{"formula": "Zr6FeNi", "sg": "Fmmm", "xc": "SOGGA", "density of states within about 0.4 eV of the Fermi level [states/eV per atom]": 1.068, "spin polarisation near the Fermi level [%]": -2.78, "largest spin moment on one atom [μB]": 0.507}
{"formula": "VCl₃", "sg": "P3̄1m, no. 162", "case": "isolated sheet, 1 layer", "xc": "HSE06+D3", "magnetic moment [μB per atom]": 0.5}
{"formula": "CdHg₆SeTe₂S₄", "sg": "Cm, no. 8", "xc": "HSE06 hybrid DFT", "formation energy [eV per atom]": -0.3}
{"formula": "ScIrAu₂", "sg": "P4/mmm, no. 123", "case": "neutral Au_Ir, 32-atom cell, from the pure elements", "xc": "DFT (PBEsol)", "formation energy [eV]": 0.4}
{"formula": "PdCo₂NiGe₂ (112̄0) surface", "sg": "P3m1, no. 156", "case": "4.0 Å film", "xc": "HSE06 hybrid DFT", "calculated band gap [eV]": 0.0}
{"formula": "HfZrTaWSi2", "sg": "Pmn21", "xc": "r2SCAN meta-GGA", "mean distance from Zr to its 4 nearest neighbours [Å]": 2.751}
{"formula": "CaYPt₄In₂ (112̄0) surface", "sg": "P6̄m2, no. 187", "case": "4.5 Å film", "xc": "PET-OMat-S (machine-learned potential)", "surface energy [J/m²]": 0.9}
{"formula": "Fe₃Co₄NiB₄", "sg": "Cmm2, no. 35", "case": "Ag_Fe (next to 4 B, 8 Co, 1 Fe and 2 Ni), 1 in 9", "xc": "r2SCAN+rVV10", "density of states within about 0.4 eV of the Fermi level [states/eV per atom]": 0.575, "spin polarisation near the Fermi level [%]": -56.24, "net spin moment of the cell [μB]": 35.5, "largest spin moment on one atom [μB]": 2.655}
{"formula": "KLuW₂O₈", "sg": "C2/c, no. 15", "case": "neutral V_O (site 2 of 4), 24-atom cell, from the pure elements", "xc": "r2SCAN meta-GGA", "formation energy [eV]": 5.9}
{"formula": "CrCo", "sg": "Pmma, no. 51", "xc": "PET-OMat-S (machine-learned potential)", "volume [Å³ per atom]": 11}
{"formula": "Au₄InSnSb₂", "sg": "I4/mmm, no. 139", "case": "Ag_Au (next to 2 In, 2 Sb and 2 Sn), 1 in 16", "xc": "DFT (PBEsol)", "density of states within about 0.4 eV of the Fermi level [states/eV per atom]": 0.473}
{"formula": "LaZnAs2", "case": "(100) film, about 8 Å thick (on the ordered crystal's own axes), with Mg for the outermost Zn", "xc": "vdW-DF-cx", "work function [eV]": 3.8}
{"formula": "Pt2NiCuAl6", "sg": "P3m1", "case": "(11-20) surface, 6.2 Å film", "xc": "DFT-LDA", "work function [eV]": 4.7}
{"formula": "MnCr₂GeSe₆", "sg": "R3, no. 146", "case": "neutral V_Se (site 2 of 2), 30-atom cell, from the pure elements", "xc": "MACE-MPA-0 (machine-learned potential)", "formation energy [eV]": 1.4}
{"formula": "Fr₂HgF₂Cl₂ (100) surface", "sg": "I4/mmm, no. 139", "case": "5.0 Å film", "xc": "DFT (PBEsol)", "ionization energy [eV]": 5.7}
{"formula": "Fe₃PtPd₂", "sg": "Pmmm, no. 47", "case": "neutral Fe_Pt, 36-atom cell", "xc": "DFT (PBEsol)", "density of states within about 0.4 eV of the Fermi level [states/eV per atom]": 0.800, "spin polarisation near the Fermi level [%]": -49.06, "net spin moment of the cell [μB]": 60.71, "largest spin moment on one atom [μB]": 3.010}
{"formula": "HfZrCS", "sg": "R3m", "case": "(11-20) surface, 10.1 Å film", "xc": "r2SCAN+rVV10", "density of states within about 0.2 eV of the Fermi level [states/eV per atom]": 0.394}
{"formula": "beta-ZnC₂O₄", "case": "Ga_Zn, 1 in 6", "xc": "rVV10", "net spin moment of the cell [μB]": 1, "largest spin moment on one atom [μB]": 0.061}
{"formula": "Ba₃GaO₅", "sg": "I4/mcm, no. 140", "case": "F_O (14-fold site), 1 in 20", "xc": "HSEsol", "density of states within about 0.4 eV of the Fermi level [states/eV per atom]": 0.729}
{"formula": "TaPd₂Cu (100) surface", "sg": "I4/mmm, no. 139", "case": "5.8 Å film", "xc": "HSE06 hybrid DFT", "density of states within about 0.2 eV of the Fermi level [states/eV per atom]": 0.648}
{"formula": "ordered Sb₂S₀.₅Te₂.₅", "case": "isolated sheet", "xc": "DFT (PBEsol)", "calculated widest gap near the Fermi level [eV]": 0.513, "calculated gap between filled and empty levels [eV]": 0.513}
{"formula": "Bi₂WO₆", "sg": "P4₂/mnm, no. 136", "case": "F_O (2-fold site), 1 in 24", "xc": "r2SCAN meta-GGA", "remark": "doubtful", "substitution energy [eV]": -0.5}
{"formula": "Sn3Si5C6Ge2", "sg": "R3m", "case": "N substituting for C (site 3 of 6), 16.7% N", "xc": "r2SCAN+SOC", "density of states within about 0.4 eV of the Fermi level [states/eV per atom]": 0.202}
{"formula": "FeOs3In12", "sg": "Amm2", "xc": "r2SCAN meta-GGA", "electron effective mass [electron masses]": 0.86}